Hf3PtAl3Ge2 (P-62m), (10-10) surface, 17.6 Å film by r²SCAN+SOC => work function 3.69 eV
IrN2 (P21/c), Ru substituting for Ir, 1 in 12 by r²SCAN+rVV10 (remark: doubtful: it includes the strain energy of another functional's geometry) => substitution energy 0.04 eV